{"compound": "amorphous In-Ga-Zn-O (In:Ga:Zn = 3:1:1)", "system": "O atom (bonded to 3 In and 1 Ga; 3.99 Å from the defect) at an O vacancy holding one H (charge +1; as H on metal; the missing O was bonded to 2 In and 1 Ga; nearest metals Ga at 1.8 Å, In at 2.1 Å, In at 2.6 Å, In at 3.2 Å and In at 3.7 Å)", "method": "HSE06 on r²SCAN geometries", "remark": "such values missed their lab check; a learned potential made the glass", "NQCC C_Q for ¹⁷O [MHz]": -2.10}
{"compound": "In-Ga-O in the amorphous phase (In:Ga at. ratio 2:1)", "system": "O atom (bonded to 4 In; 2.92 Å from the defect) at interstitial H (charge +1; as a hydroxyl; nearest metals In at 2.6 Å, In at 2.8 Å, In at 2.8 Å, Ga at 3.3 Å and In at 3.6 Å)", "method": "LAK on r²SCAN geometries", "remark": "such values missed their lab check; a learned potential made the glass", "NQCC C_Q for ¹⁷O [MHz]": 1.33}